DFT results

| Crystal | Symmetry | Theory | Result |
|---|---|---|---|
| La2CuGa intermetallic | Pmm2, orthorhombic | DFT-PBEsol | mass density 7.349 g/cm3; ⟨dNN⟩ 2.955 Å; lattice parameter along the a axis 3.644 Å; cell length b 4.719 Å; cell length c 5.402 Å; mean distance between the gallium site and the 12 closest atoms 3.199 Å |
| Ba3Bi2 intermetallic | R-3, rhombohedral | DFT-r2SCAN | mass density 5.870 g/cm3; ⟨dNN⟩ 3.532 Å; lattice parameter along the a axis 10.47 Å; cell length c 22.24 Å; average first-shell bond length around the Ba site 3.893 Å |
| Sn2Zn2SSe3 | R3m, rhombohedral | DFT-r2SCAN | mass density 4.610 g/cm3; ⟨dNN⟩ 2.541 Å; lattice parameter along the a axis 3.935 Å; cell length c 51.33 Å; mean distance between the tin site and the 4 closest atoms 2.994 Å |
| V2MoRh intermetallic | Fm-3m, cubic | DFT-r2SCAN | mass density 9.027 g/cm3; ⟨dNN⟩ 2.619 Å; lattice parameter along the a axis 6.049 Å; mean distance between the rhodium site and the 8 closest atoms 2.619 Å |
| tantalum vanadium carbide (Ta4V2C3) | P3m1, trigonal | DFT-r2SCAN | mass density 12.36 g/cm3; ⟨dNN⟩ 2.125 Å; lattice parameter along the a axis 3.049 Å; cell length c 14.38 Å; mean distance between the vanadium site and the 3 closest atoms 2.064 Å |
| In4NAs2P | R3m | DFT-r2SCAN | mass density 5.570 g/cm3; ⟨dNN⟩ 2.438 Å; lattice parameter along the a axis 4.090 Å; cell length c 40.38 Å; mean distance between the phosphorus site and the 4 closest atoms 2.534 Å |
| Ge2Pb5C | Pmm2, orthorhombic | DFT-PBEsol | mass density 9.359 g/cm3; ⟨dNN⟩ 2.553 Å; lattice parameter along the a axis 3.293 Å; cell length b 10.54 Å; cell length c 6.102 Å; average first-shell bond length around the Pb site 3.020 Å |
| Sr2CuPdAl6 intermetallic | Amm2, orthorhombic | DFT-r2SCAN | mass density 4.096 g/cm3; ⟨dNN⟩ 2.671 Å; lattice parameter along the a axis 6.104 Å; cell length b 6.097 Å; cell length c 11.05 Å; average distance from Pd to its 5 nearest neighbors 2.555 Å |
| W6PtGa | Pm-3 | DFT-r2SCAN | mass density 18.30 g/cm3; ⟨dNN⟩ 2.542 Å; lattice parameter along the a axis 4.988 Å; mean distance between the tungsten site and the 14 closest atoms 2.898 Å |
| RhPtAl2 | P4/mmm | DFT-PBEsol | mass density 10.66 g/cm3; ⟨dNN⟩ 2.627 Å; lattice parameter along the a axis 4.040 Å; cell length c 3.359 Å; mean distance between the platinum site and the 8 closest atoms 2.627 Å |
| magnesium mercury zinc oxide (MgHg2Zn4O7) | R3m, rhombohedral | DFT-r2SCAN | mass density 7.211 g/cm3; ⟨dNN⟩ 1.987 Å; lattice parameter along the a axis 3.280 Å; cell length c 59.26 Å; mean distance between the mercury site and the 4 closest atoms 2.242 Å |
| YCuNiB2C | I-4m2 | DFT-r2SCAN | mass density 6.102 g/cm3; ⟨dNN⟩ 1.863 Å; lattice parameter along the a axis 3.517 Å; cell length c 10.77 Å; mean distance between the copper site and the 4 closest atoms 2.142 Å |